DFT results

Sc6Mg5Ag (space group Cmmm, #65); r2SCAN; partial DOS of Sc 3d states at E_F per eV and Sc atom: 1.40; partial DOS of Ag 4d states at E_F per eV and Ag atom: 0.11
Y4Pd6Pt7 (space group Im-3m, #229); r2SCAN; partial DOS of Y 4d states at E_F per eV and Y atom: 0.21; partial DOS of Pd 4d states at E_F per eV and Pd atom: 0.24; partial DOS of Pt 5d states at E_F per eV and Pt atom: 0.29
NbVMn (space group Amm2, #38); r2SCAN; partial DOS of Nb 4d states at E_F per eV and Nb atom: 0.59; partial DOS of V 3d states at E_F per eV and V atom: 0.77; partial DOS of Mn 3d states at E_F per eV and Mn atom: 0.72
ScNiSi3 (space group Cmmm, #65); r2SCAN; partial DOS of Sc 3d states at E_F per eV and Sc atom: 0.51; partial DOS of Ni 3d states at E_F per eV and Ni atom: 0.19; partial DOS of Si 3p states at E_F per eV and Si atom: 0.13
KLi4Ag3F12 (space group Im-3, #204); r2SCAN; partial DOS of Ag 4d states at E_F per eV and Ag atom: 2.27; partial DOS of F 2p states at E_F per eV and F atom: 0.68
Sc2Al (space group P63/mmc, #194); r2SCAN; partial DOS of Sc 3d states at E_F per eV and Sc atom: 1.16; partial DOS of Al 3p states at E_F per eV and Al atom: 0.19
Ta3Co (space group Pm-3n, #223); r2SCAN; partial DOS of Ta 5d states at E_F per eV and Ta atom: 0.41; partial DOS of Co 3d states at E_F per eV and Co atom: 0.56
Ta5Nb2Co6 (space group R-3m, #166); r2SCAN; partial DOS of Ta 5d states at E_F per eV and Ta atom: 0.90; partial DOS of Nb 4d states at E_F per eV and Nb atom: 0.76; partial DOS of Co 3d states at E_F per eV and Co atom: 0.90
TaCoIr2 (space group P4/mmm); r2SCAN; partial DOS of Ta 5d states at E_F per eV and Ta atom: 0.25; partial DOS of Co 3d states at E_F per eV and Co atom: 0.64; partial DOS of Ir 5d states at E_F per eV and Ir atom: 0.40
La2Pd3Zn4In (space group P-4m2, #115); r2SCAN; partial DOS of La 5d states at E_F per eV and La atom: 1.04; partial DOS of La 4f states at E_F per eV and La atom: 0.12; partial DOS of Pd 4d states at E_F per eV and Pd atom: 0.17; partial DOS of Zn 3d states at E_F per eV and Zn atom: 0.009; partial DOS of In 5s states at E_F per eV and In atom: 0.089; partial DOS of In 5p states at E_F per eV and In atom: 0.78
DyRh2Si2 (space group I4/mmm, #139); r2SCAN; partial DOS of Dy 5d states at E_F per eV and Dy atom: 0.67; partial DOS of Rh 4d states at E_F per eV and Rh atom: 0.39; partial DOS of Si 3p states at E_F per eV and Si atom: 0.24
YZr2N3 (space group I4/mmm, #139); r2SCAN; partial DOS of Y 4d states at E_F per eV and Y atom: 0.16; partial DOS of Zr 4d states at E_F per eV and Zr atom: 0.51; partial DOS of N 2p states at E_F per eV and N atom: 0.095